When Pt₅Co₂₄ in No. 217 is calculated with r2SCAN meta-GGA, the bulk modulus is 223 GPa.